When Mg2AgGaS4 [No. 121] is calculated with PET-MAD-S 1.6 (machine-learned potential), the C44 is 28.00 GPa, the Poisson's ratio (Hill) is 0.349, the vL (polycrystal) is 5.134 km/s, the shear sound speed (polycrystalline) is 2.472 km/s and the elastic Debye temperature θD is 294.6 K.

We ran GGA-PBEsol on KGaGeSe2S2 [No. 5] and found that its vL (polycrystal) is 3.161 km/s, its shear sound speed (polycrystalline) is 1.790 km/s and its elastic Debye temperature θD is 196.9 K.

We ran r²SCAN on GaAl2P3 [Imm2] (at 2 GPa) and found that its calculated minimum direct band gap is 2.194 eV.

When BaZrP2 [No. 166] is calculated with OFR2, the heat of formation is -1.29 eV/atom.

When CdLaYAl [No. 216] is calculated with PET-MAD-S 1.6 (machine-learned potential), the bulk elastic modulus is 56 GPa.

We ran r²SCAN on ordered Sn0.25Ge0.75 [No. 160] (-0.5% (0001) biaxial strain) and found that its mean atomic volume is 25.7 Å³/atom.

We ran r²SCAN on RhNi2Ag3 [No. 123] (fixed RhNi2Zn3 cell) and found that its average nearest-neighbor distance is 2.489 Å and its average Ag-site bond length (14 nearest neighbors) is 2.676 Å.

When AgZn3InS5 [P1] is calculated with HSE, the calculated minimum direct band gap is 2.453 eV.

We ran r²SCAN on Cd2Hg3Te5 [R3m] (-3% biaxial strain in the (0001) plane) and found that its strain energy is 14.88 meV/atom and its mean biaxial stress (tension positive) is -2.289 GPa.

We ran GGA-PBEsol on Cd4SSe2Te [I-4] and found that its heat of formation is -0.53 eV/atom.

When NaAgTe [No. 129] is calculated with PET-OMAD-S (machine-learned potential), the lowest Γ-point phonon frequency excluding acoustic modes (imaginary reported as negative) is 27.43 cm-1.

When Hf3W2 [No. 166] is calculated with r2SCAN+SOC, the mean atomic volume is 19.3 Å³/atom.